crystal & case & method & remark & BE(Zn 2p3/2) relative to E_vac of the surface prior to adsorption (single-line experimental calibration) [eV] \\
\hline
bare w-ZnO(10-10) & surface Zn atom (bonded to 3 O, and to F of the adsorbate; 0.1 Å above the adsorbate-free surface's top heavy atom; one of 2 alike) beside the adsorbed product of the step WF6 → WF5* + F*, coverage 0.75 per nm² & PBEsol ΔSCF on r²SCAN+rVV10 geometries & its lab check passed, but had no case like this; its calibration, in a metal, may not carry over; the product may have lower forms & 1026.74 \\